At the TASK level, a near-interface carbon interstitial in SiO2/4H-SiC(11-20) (amorphous SiO2 side of interface 2, depth 4.6 Å, bound to 1 O and 1 Si in the +2 charge state, 1 O and 2 Si in the -2 state) (remark: one site in one model; one charge is only metastable; includes a wider rearrangement of the stack; not converged with the cell's size; the same calculation in HSE06 missed its lab check) shows a thermodynamic charge-state transition energy (0/-1) measured from the valence band top of 4H-SiC of 3.08 eV.